Calculated properties

Crystal, Space group, System, Functional, Remark, Result
Co1 O8 Pb1 Se2, C2/m, -, r2SCAN+U shifted to the HSE06 gap, -, refractive index at long wavelengths 1.88; electronic permittivity 3.54; refractive index at 589 nm 1.92; birefringence at long wavelengths 0.055; birefringence at 589 nm 0.057; Abbe number 32
Ge1 Hf1 Pd1, P-62m, -, r2SCAN meta-GGA, -, unscreened plasma energy of free electrons 1.68 eV; least unscreened plasma energy over polarisations 1.46 eV; lowest plasmon 17.34 eV; sunlight absorbed by an opaque piece 49 %; daylight through a 10 nm film 25 %; width of hyperbolic range 0.00 eV
Na4TbY3Te8, R-3m, -, HSE06 hybrid DFT, 4f levels left out, calculated band gap 1.81 eV
Ca3 Ge2, P4/mbm, -, r2SCAN meta-GGA, -, mean Bader basin volume (Ca) 16.8 Å³; mean Bader basin volume (Ge) 40.3 Å³
Ba4Ir3Ag, Pm, -, r2SCAN meta-GGA, -, reflectance (450 nm) 46 %; reflectance (550 nm) 44 %; reflectance (633 nm) 44 %; reflectance (650 nm) 45 %
Au1 Ca4 Rh1, C2/c, -, r2SCAN meta-GGA, -, elastic constant (C46) 2.5 GPa
La1 Se1 Te1 Tl1, R3m, -, r2SCAN meta-GGA, -, r2SCAN gap without the coupling 1.56 eV
K2Hf(OH)6, R-3, -, r2SCAN+rVV10, -, mean Bader charge (K) 0.86 e; mean Bader charge (Hf) 2.79 e; mean Bader charge (O) -1.37 e; mean Bader charge (H) 0.61 e
Al4 Ba1 Ga2, Cmmm, -, r2SCAN meta-GGA, -, resistivity times mean free path along worst axis 26.3 ×10⁻¹⁶ Ω m²
Cr1 F6 K2 Mg1, I4/mmm, -, r2SCAN+U, -, volume 13.6 Å³ per atom
CaLaPtAg, Amm2, -, r2SCAN meta-GGA, -, nearest neighbours (Pt–Ag) 2.93 Å; nearest neighbours (La–Pt) 3.03 Å; nearest neighbours (Ca–Ag) 3.08 Å
C8H24InPSi2, P-1, -, r2SCAN+rVV10 shifted to the HSE06 gap, -, refractive index at 589 nm (at 35° from c) 1.76; refractive index at 589 nm (at 50° from a) 1.76; refractive index at 589 nm (at 52° from a) 1.77
Ga1 In2 Mg1, P4/mmm, -, r2SCAN meta-GGA, -, permittivity at 633 nm (ε1) -39; permittivity at 633 nm (ε2) 20
Ir5 Rh1, Cmmm, -, r2SCAN meta-GGA, -, mean Bader charge (Rh) 0.13 e; mean Bader charge (Ir) -0.03 e
Au6 Cs4 S5, P31m, -, r2SCAN+rVV10, -, gap slope with pressure -35.8 meV/GPa; calculated gap slope with log volume 0.60 eV; calculated least direct gap slope with log volume 0.48 eV; hydrostatic bulk modulus 16.9 GPa
Au1 Cu2 Pd1, I4/mmm, -, r2SCAN meta-GGA, -, "electrons per atom (filled shells, Pd 4d) 9.5; band centre from the Fermi level (filled shells, Pd 4d) -2.67 eV; electrons per atom (filled shells, Cu 3d) 9.8; band centre from the Fermi level (filled shells, Cu 3d) -2.29 eV; electrons per atom (filled shells, Au 5d) 9.7; band centre from the Fermi level (filled shells, Au 5d) -4.75 eV"
Au1 H3 I3 S1, Pc, -, r2SCAN+rVV10, -, "electrons per atom (filled shells, I 5p) 5.3; band centre from the Fermi level (filled shells, I 5p) -2.27 eV"
Mg2 Ni1 Zn1, Imm2, -, r2SCAN meta-GGA, -, permittivity at 633 nm (ε1) 5.5; permittivity at 633 nm (ε2) 23
Ag1 Sn3 Zr5, P6₃/mcm, -, r2SCAN meta-GGA, -, permittivity at 633 nm (ε1) 2.7; permittivity at 633 nm (ε2) 18
MgICl, P21/m, -, r2SCAN + SOC, -, valence spin splitting 0.00 meV; valence spin splitting coefficient α 0.00 eV Å; conduction spin splitting 0.00 meV; conduction spin splitting coefficient α 0.00 eV Å
Ba2 Hf1 S1 Se3, Immm, -, r2SCAN+rVV10, -, electron effective mass 0.27 electron masses
F4 Sb1, P2₁/c, -, r2SCAN+rVV10, -, mean Bader charge (Sb) 2.87 e; mean Bader charge (F) -0.72 e
Au2 Ni1 Pd4, Cmmm, -, r2SCAN meta-GGA, -, states at Fermi level with spin-orbit coupling 0.61 per eV per atom
O8 P2 Sn1 Ti1, P2₁/m, 119Sn Mössbauer spectrum, r2SCAN meta-GGA, -, isomer shift against CaSnO3 or SnO2 (Sn) 3.57 mm/s; quadrupole splitting (Sn) 1.87 mm/s; field gradient Vzz (Sn) -22.4 ×10²¹ V/m²; field gradient's asymmetry (Sn) 0.19